| Formula | Symmetry | Case | Method | Surface formation energy [J/m2] |
|---|---|---|---|---|
| YCu2Ge2 | I4/mmm, #139 | (116) facet | PBEsol | 1.30 |